First-principles data

r²SCAN run on Ir3BaGe2 (P6/mmm, hexagonal) finished: real part ε_1 of the complex permittivity for 633 nm light = -1.3, imaginary relative permittivity (2nk) at 633 nm = 15
r²SCAN run on RhSb2 (Pnnm, orthorhombic) finished: reflectance at 450 nm = 54 %, reflectance at 550 nm = 47 %, reflectance at 633 nm = 44 %, reflectance at 650 nm = 44 %
r²SCAN run on Bi3CmRu4O14 (R-3m, rhombohedral) finished: EFG V_zz (Bi) = -11.8 ×10²¹ V/m², η_Q(Bi) = 0.78, magnitude of the Bi quadrupole coupling constant = 121 MHz, highest nuclear quadrupole resonance frequency of bismuth = 19.1 MHz
r²SCAN run on Ba2Ni2Ga3 (C2/m) finished: elastic modulus c44 = 51.3 GPa, elastic modulus c55 = 21.7 GPa, elastic modulus c66 = 16.3 GPa, elastic modulus c15 = -11.1 GPa, elastic modulus c25 = 1.1 GPa, elastic modulus c35 = 16.6 GPa
r²SCAN run on RhTaHf2 (P4/mmm, tetragonal) finished: DOS(E_F) = 0.69 per eV per atom
r²SCAN run on Cu5La4BaO12 (P4/m, tetragonal) finished: modulus of elasticity in shear = 48.4 GPa, E-modulus = 129 GPa, negative ratio of transverse to axial strain = 0.34, mass per unit volume = 6.92 g cm⁻³, bulk modulus −V(∂P/∂V) = 130 GPa, universal anisotropy index A^U = 0.96
r²SCAN run on Pt6TaMg (P4/mmm, tetragonal) finished: modulus of elasticity in shear = 104 GPa, E-modulus = 272 GPa, negative ratio of transverse to axial strain = 0.31, mass per unit volume = 18.6 g cm⁻³, bulk modulus −V(∂P/∂V) = 238 GPa, universal anisotropy index A^U = 0.34
r²SCAN+rVV10 run on ThBaK2Se4 (P2/m, monoclinic) finished: magnitude of the Th quadrupole coupling constant = 1401 MHz, highest nuclear quadrupole resonance frequency of thorium = 372 MHz
r²SCAN run on KAlH4 (Pnma) finished: bulk modulus = 13 GPa
r²SCAN run on Sn4PtNi3Sr2 (P-4m2, tetragonal) finished: V/N = 21.3 Å³/atom
r²SCAN run on RhCuBa2O6 (C2/m, monoclinic) finished: Ba 5d projected DOS at the Fermi level (states/eV per Ba atom) = 0.053, Cu 3d projected DOS at the Fermi level (states/eV per Cu atom) = 0.60, Rh 4d projected DOS at the Fermi level (states/eV per Rh atom) = 0.93, O 2p projected DOS at the Fermi level (states/eV per O atom) = 0.26
r²SCAN run on CuNi2B2 (P4/mbm, tetragonal) finished: V/N = 8.5 Å³/atom
r²SCAN run on TaInS2 (P63/mmc, hexagonal) finished: V/N = 20.9 Å³/atom
r²SCAN+U+rVV10 shifted to the HSE06 gap run on V2O3F3 (Cm, monoclinic) finished: E_onset (direct absorption, α = 1/μm) = 3.05 eV, calculated energy difference ΔE (absorption onset minus band gap) = 0.40 eV, E_onset (direct absorption, α = 10/μm) = 4.65 eV, direct absorption coefficient at 589 nm = 0.00 per μm, limiting efficiency of a 0.5-micrometre-thick solar cell based on the direct absorption spectrum = 3.1 %
HSE06 run on C3Se2Cl4 (P21/m, monoclinic) finished: calculated min. direct gap = 2.62 eV, calculated band-gap energy (incl. SOC) = 2.51 eV
r²SCAN run on double perovskite IrSm2LiO6 finished: elastic modulus c46 = 4.2 GPa